interstitial O at the asymmetric 52.2° grain boundary (3 -4 0)/(2 -11 10) (Σ75) in bcc W, site ranked 2 of 117 from the most stable by a learned potential, 0.66 solute atoms per nm² | PBEsol (remark: not checked against measurements) | solute segregation energy with respect to the most stable solute site in bulk W (negative for attraction): -3.15 eV